## Al4Cu2Ir (space group Cmmm)
LDA results
cell volume per atom: 13.9 Å^3/atom